First-principles data

Compound & Case & Functional & Remark & Result \\
\hline
amorphous WO3 surface bearing 4.1 OH groups per square nanometer, a model of the native oxide on W metal & dicarbonyl(methylcyclopentadienyl)(nitrosyl)molybdenum adsorbed, surface cell area 1.46 nm², p = 10 Pa & transition-state theory on rev-vdW-DF2//r2SCAN+rVV10 & not checked against measurements; one patch of a glass that a learned potential made & lg θ_eq for molecular adsorption at 250 °C, with no reactions considered -7.7 \\
bare TiN(100) surface & reaction Mo(cht)(CO)3 → C10H7MoO3* + H* (by C-H scission, on the surface's metal atoms; Mo(cht)(CO)3 = tricarbonyl(cycloheptatriene)molybdenum) at a full inhibitor layer of aniline (bound by aniline → C6H6N* + ½ H2; 4.5 per nm²), supercell area of 1.78 nm² & r2SCAN+rVV10 & not checked against measurements; from a constrained structure, not a true saddle; other bonds change too & E_TS relative to the separated reactants 3.99 eV; E_TS − E_IS, with the adsorbed state as initial state (IS) 4.51 eV; shift of the transition-state energy by the inhibitor, inhibited less uninhibited surface, each at its best site 4.70 eV \\
bare copper(111) & (cyclopentadienyl)tris(dimethylamido)hafnium adsorbed on a full inhibitor layer of thiophene (bound by thiophene → C4H3S* + ½ H2; 4.7 per nm²), less one molecule per cell,, supercell area of 1.48 nm² & r2SCAN+rVV10 & not checked against measurements; the inhibitors move aside, over an unknown barrier & molecular adsorption energy (negative if bound) -0.85 eV \\
amorphous Si3N4 with 4.3×10¹⁴ cm⁻² NH2 and 4.3×10¹⁴ cm⁻² NH & (cyclopentadienyl)tris(dimethylamido)hafnium adsorbed, surface cell area 1.16 nm², p = 10 Pa & transition-state theory on HSE06-D3(BJ)//r2SCAN+rVV10 & not checked against measurements; a lower, reacted state exists; one patch of a glass that a learned potential made; the slab has a lower form & lg θ_eq for molecular adsorption at 250 °C, with no reactions considered -4.5 \\
bare molybdenum(110) & reaction MoF6 → MoF4* + F* + F* at a full inhibitor layer of acetic acid (bound by AcOH → C2H3O* + O* + ½ H2; 3.9 per nm²), less one molecule per cell,, supercell area of 1.54 nm² & r2SCAN+rVV10 & not checked against measurements; other bonds change too & energy of the adsorbed products relative to the separated reactants -2.73 eV \\
bare Ru(0001) & reaction [C6H6N]* + Hf(MeCp)2Me2 → Me* + [C6H6N]Hf(MeCp)2Me* (Hf(MeCp)2Me2 = dimethylbis(methylcyclopentadienyl)hafnium) at a full inhibitor layer of aniline (bound by aniline → C6H6N* + ½ H2; 1.9 per nm²), less one molecule per cell,, 1.57 nm² cell, gas at 10 Pa & transition-state theory on rev-vdW-DF2//r2SCAN+rVV10 & not checked against measurements; from a constrained structure, not a true saddle; the true top may be higher; with estimated vibrations & log10 of the forward rate constant from the adsorbed state (s⁻¹) at 250 °C 4.7 \\
HfO2 (amorphous, 6.7 surface F per nm²) & reaction MoCl5 → MoCl4* + Cl* at a full inhibitor layer of (dimethylamino)trimethylsilane (bound by SiMe3(NMe2) + F* → C2H6N* + SiC3H9F; 2.5 per nm²), supercell area of 1.19 nm² & optB88-vdW//r2SCAN+rVV10 & not checked against measurements; a surface atom is drawn up, over an unknown barrier; one patch of a glass that a learned potential made; the slab has a lower form & energy of the adsorbed products relative to the separated reactants -1.31 eV \\
amorphous MoO3 surface bearing 4.1 OH groups per square nanometer, a model of the native oxide on Mo metal & reaction C4H10O3P* + H2O → BuPO3H2 + OH* at a full inhibitor layer of butylphosphonic acid (bound by BuPO3H2 + OH* → PC4H10O3* + H2O; 3.4 per nm²), supercell area of 1.46 nm² & HSE06-D3(BJ)//r2SCAN+rVV10 & r2SCAN+rVV10 missed its lab check on layers' densities and losses; from a constrained structure, not a true saddle; one patch of a glass that a learned potential made & E_TS − E_IS, with the adsorbed state as initial state (IS) 1.12 eV; E_TS relative to the separated reactants 0.70 eV \\
bare tungsten(110) & reaction CHO2* + H2O → HCOOH + OH* at a full inhibitor layer of HCOOH (bound by HCOOH → CHO2* + ½ H2; 7.4 per nm²), supercell area of 1.48 nm² & RPBE//r2SCAN+rVV10 & r2SCAN+rVV10 missed its lab check on layers' densities and losses & E_TS − E_IS, with the adsorbed state as initial state (IS) 0.86 eV; E_TS relative to the separated reactants 0.69 eV; energy of the adsorbed products relative to the separated reactants 0.58 eV; ΔE, separated reactants → separated products 0.55 eV; net reaction energy with reactants and products at infinite separation and the surface annealed 0.36 eV; gaseous product desorption energy -0.03 eV \\
amorphous SiO2 with 4.1 OH/nm² & reaction O-[C4H12NSi]* + Mo(NMe2)4 → O-Mo(NMe2)3* + [C4H12NSi]NMe2 (Mo(NMe2)4 = tetrakis(dimethylamido)molybdenum) at a full inhibitor layer of bis(dimethylamino)dimethylsilane (bound by SiMe2(NMe2)2 + H* → SiC4H12N* + C2H7N; 2.1 per nm²), less one molecule per cell,, supercell area of 1.45 nm² & r2SCAN+rVV10 & not checked against measurements; an unconfirmed saddle; one patch of a glass that a learned potential made; the reference layer relaxed to a lower form; the slab has a lower form & E_TS relative to the separated reactants 1.34 eV; E_TS − E_IS, with the adsorbed state as initial state (IS) 2.03 eV \\
wz-CoO(0001) with 5.7 bridging OH nm⁻², as a model of the native oxide on cobalt & tricarbonyl(trimethylenemethane)ruthenium adsorbed on a full inhibitor layer of 3-hexyne (bound by hexyne + H* → C6H11*; 2.8 per nm²), surface cell area 1.40 nm², p = 10 Pa & transition-state theory on HSE06-D3(BJ)//r2SCAN+rVV10 & not checked against measurements; with estimated vibrations & lg θ_eq for molecular adsorption at 250 °C, with no reactions considered -10.9 \\
Co(0001) slab carrying a complete H adlayer in the fcc hollows & reaction Mo(CO)6 → Mo(CO)5* + CO*, supercell area of 0.84 nm² & r2SCAN+rVV10 & not checked against measurements & energy of the adsorbed products relative to the separated reactants -0.24 eV \\
bare platinum(111) & reaction Ru(acac)3 → C15H20O6Ru* + H* (by C-H scission; Ru(acac)3 = tris(acetylacetonato)ruthenium), supercell area of 1.67 nm² & r2SCAN+rVV10 & - & partial charge of the reacting Pt atom at the transition state from Bader analysis 0.01 e; partial charge of the reacting C atom at the transition state from Bader analysis -0.11 e; partial charge of the reacting H atom at the transition state from Bader analysis 0.11 e \\
hydroxylated rutile-type SnO2(110) with 4.7 μ1-OH and 4.7 μ2-OH per nm² & reaction O-H* + RuO4 → O-RuO3(OH)*, surface cell area 1.29 nm², p = 10 Pa & transition-state theory on rev-vdW-DF2//r2SCAN+rVV10 & this method missed its lab check on sticking probabilities; includes a surface proton's move; sensitive to the slab's thickness; the product can fall back, so it assumes a further step that takes 1 s; the product is barely a minimum & log10(r_net / s⁻¹) per site at 150 °C, competing reactions neglected -22.4; log10(r_net / s⁻¹) per site at 250 °C, competing reactions neglected -20.6; log10(r_net / s⁻¹) per site at 350 °C, competing reactions neglected -19.4; log10(r_net / s⁻¹) per site at 450 °C, competing reactions neglected -18.5 \\
Ge(100)-(2×1):H with one H per dimer atom & reaction Ge-H* + AsH3 → Ge-AsH2* + H2, surface cell area 1.28 nm², p = 10 Pa & transition-state theory on r2SCAN+rVV10 & this method missed its lab check on sticking probabilities; a lower path may exist & E_a(from adsorbed state, 250 °C) in the Arrhenius rate law 1.80 eV; log10 of the prefactor of the reaction from the adsorbed state in s⁻¹ at 250 °C 12.2; log10 of the forward rate constant from the adsorbed state (s⁻¹) at 250 °C -5.1; common logarithm of the rate coefficient for the reverse process (per second) at 250 °C -9.7; log10 of the reaction probability at 250 °C -18.4 \\
amorphous Al2O3 with 7.2 OH per nm² & reaction O-H* + MoCl5 → O-MoCl4* + HCl at a full inhibitor layer of trimethoxy(phenyl)silane (bound by SiPh(OMe)3 + H* → SiC8H11O2* + CH4O; 1.8 per nm²), 1.11 nm² cell, gas at 10 Pa & transition-state theory on optB88-vdW//r2SCAN+rVV10 & not checked against measurements; one patch of a glass that a learned potential made; the slab has a lower form; with estimated vibrations & log10(r_net / s⁻¹) per site at 250 °C, competing reactions neglected -2.3; log10(r_net / s⁻¹) per site at 400 °C, competing reactions neglected -2.1; log10(r_net / s⁻¹) per site at 550 °C, competing reactions neglected -1.9 \\